GW (G0W0@PBE) gives rubidium hexafluoroarsenate in R-3 a theoretical electronic band gap of 10.60 eV.